DFT results

| Formula | Symmetry | Case | Method | Result |
|---|---|---|---|---|
| Y4Ru3Pt | P4/mmm | - | r2SCAN | formation energy -0.57 eV/atom |
| FeRuRh2 | P4/mmm | - | r2SCAN | cell volume per atom 13.3 Å³ per atom |
| Pr3Cu4Sn4 | Immm | - | r2SCAN | Pr 5d electron count per atom (filled states) 2.3; mean energy of the filled praseodymium 5d states measured from the Fermi level -2.15 eV; Cu 3d electron count per atom (filled states) 9.7; mean energy of the filled copper 3d states measured from the Fermi level -2.87 eV; Sn 5s electron count per atom (filled states) 1.4; mean energy of the filled tin 5s states measured from the Fermi level -7.56 eV |
| Co3Ni2 | R-3m | - | r2SCAN | imaginary part of the dielectric constant due to interband transitions at 3 eV 15; imaginary part of the dielectric constant due to interband transitions at 5 eV 4.0 |
| RbNbO3 | P-1 | - | r2SCAN shifted to the HSE06 gap | refractive index (589 nm, 26° from c) 1.87; n(589 nm) at 24° from the b axis 1.90; 589 nm refractive index along an indicatrix axis inclined at 26° to a 1.92 |
| D022 VPd3 | I4/mmm | - | r2SCAN | mean Bader atomic volume of vanadium 10.1 Å^3; mean Bader atomic volume of palladium 16.0 Å^3 |
| NbV3Cr4 | P4/mmm | - | r2SCAN | reflectivity at 450 nm 59 %; reflectivity at 550 nm 55 %; reflectivity at 633 nm 51 %; reflectivity at 650 nm 51 % |
| Sc3TiPt4 | I4/mmm | - | r2SCAN | cell volume per atom 17.3 Å³ per atom |
| Mo6AlSi | Pm-3 | - | r2SCAN | bulk modulus B0 250 GPa |
| LaYAl6 | R3m | - | r2SCAN | imaginary part of the dielectric constant due to interband transitions at 3 eV 16; imaginary part of the dielectric constant due to interband transitions at 5 eV 8.4 |
| LaCo2Al | P63/mmc | - | r2SCAN | wavelength of the reflectance dip 440 nm; reflectance at the local minimum of the reflection spectrum 44 % |
| Y8PdGa2 | C2/m | - | r2SCAN | Ga 4p electron count per atom (filled states) 2.6; mean energy of the filled gallium 4p states measured from the Fermi level -1.71 eV |
| sulvanite Cu3NbS4 | - | - | r2SCAN | effective mass of electrons 1.30 m0 |
| TiIrO4 | Cmmm | - | r2SCAN | Ti 3d partial density of states at the Fermi level per eV per Ti atom 0.17; Ir 5d partial density of states at the Fermi level per eV per Ir atom 1.19; O 2p partial density of states at the Fermi level per eV per O atom 0.22 |
| Hf3CBi2 | Immm | - | r2SCAN+rVV10 | bare Drude plasma energy 4.17 eV; lowest unscreened intraband plasma energy over electric-field directions 2.19 eV; energy of the lowest plasmon mode 16.51 eV; absorptance averaged over the solar spectrum in the opaque limit 49 %; visible transmittance T_vis at a film thickness of 10 nm 26 %; hyperbolic spectral bandwidth Δ(ħω) 0.00 eV |
| Co21Sn2B6 | Fm-3m | 119Sn Mössbauer spectrum | r2SCAN | Sn Mössbauer shift δ (w.r.t. CaSnO3 or SnO2) 1.22 mm/s; Sn quadrupole splitting 0.00 mm/s |
| BaMnO2Cl | Cmcm | - | r2SCAN+U | mean Bader atomic volume of barium 25.8 Å^3; mean Bader atomic volume of manganese 11.5 Å^3; mean Bader atomic volume of oxygen 15.8 Å^3; mean Bader atomic volume of chlorine 34.6 Å^3 |
| CaNi2As2 | I4/mmm | - | r2SCAN | mean Bader atomic volume of calcium 13.2 Å^3; mean Bader atomic volume of nickel 13.4 Å^3; mean Bader atomic volume of arsenic 20.9 Å^3 |
| RbCuNb3Cl9 | P-1 | - | r2SCAN | mean Bader atomic volume of rubidium 27.8 Å^3; mean Bader atomic volume of copper 14.8 Å^3; mean Bader atomic volume of niobium 13.9 Å^3; mean Bader atomic volume of chlorine 26.9 Å^3 |
| Cs6TlSb3 | P21/m | - | r2SCAN+rVV10 | E above hull 0.0 meV atom⁻¹; atomisation energy per atom 2.13 eV/atom; crystallographic density Dx 4.99 g cm⁻³; ΔEf with SOC -0.594 eV/atom |
| NiSnTeO6 | P-31c | - | HSE06 | calculated band-gap energy 3.48 eV |
| Mg3NiAl3Ge2 | P-62m | - | r2SCAN | Ge 4p electron count per atom (filled states) 3.7; mean energy of the filled germanium 4p states measured from the Fermi level -2.99 eV |
| La4AuAl3 | P4/mmm | - | r2SCAN | La 5d partial density of states at the Fermi level per eV per La atom 0.87; La 4f partial density of states at the Fermi level per eV per La atom 0.092; Au 5d partial density of states at the Fermi level per eV per Au atom 0.18; Al 3p partial density of states at the Fermi level per eV per Al atom 0.43 |
| C36H34O4 | P-1 | - | HSE06 | calculated minimum direct band gap 2.17 eV; calculated band gap in the presence of spin-orbit coupling 2.05 eV |
| CsK4AgP2 | P63/mmc | - | r2SCAN + spin-orbit coupling | SOC-induced valence-band spin splitting 0.00 meV; valence-band spin-splitting coefficient α 0.00 eV Å; spin splitting of the conduction band 0.00 meV; spin-splitting parameter α of the conduction band 0.00 eV Å |
| PbN2S2 | P212121 | - | r2SCAN+rVV10 | cell volume per atom 19.6 Å³ per atom |
| BaGa2Al2 | P4/nmm | - | r2SCAN | Ba 5d partial density of states at the Fermi level per eV per Ba atom 0.17; Ga 4s partial density of states at the Fermi level per eV per Ga atom 0.027; Ga 4p partial density of states at the Fermi level per eV per Ga atom 0.18; Al 3p partial density of states at the Fermi level per eV per Al atom 0.14 |
| CsGd2Ag3Te5 | Cmcm | 155Gd Mössbauer spectroscopy | r2SCAN+rVV10 | Gd IS (vs. SmPd3 source) 0.58 mm/s; Gd quadrupole coupling constant -2.18 mm/s; main component Vzz of the EFG tensor at Gd -4.96 ×10²¹ V/m²; Gd quadrupolar asymmetry parameter ηQ 0.42 |
| C7H9NOS | P21/c | - | r2SCAN+rVV10 | ΔE(VB1–VB2) 0.00 eV |
| NaAg2LuF8 | I422 | - | r2SCAN | cell volume per atom 13.2 Å³ per atom |
| Rb2SrPbCl6 | P21/c | - | r2SCAN+rVV10 | ΔE(VB1–VB2) 0.00 eV |
| Sc3Zr4Al | Immm | - | r2SCAN | elastic constant C44 19.0 GPa; elastic constant C55 63.7 GPa; elastic constant C66 49.6 GPa |